First-principles data

We ran DFT-r2SCAN on triclinic Ti2SrF11 (P-1, #2) and found that its energy above the ground-state hull is 49 meV per atom, its cohesive energy per atom is 4.98 eV per atom and its density is 3.21 g/cm^3.

We ran r2SCAN+U on monoclinic NbNiSr2O6 (C2/m, #12) and found that its net magnetization is 0.096 T and its spin polarization ratio at the Fermi level is 100 %.